Computed values

Crystal; Space group; Theory; V/N [Å^3/atom]
HfZrCSi; Pm, #6; DFT (r2SCAN); 15.5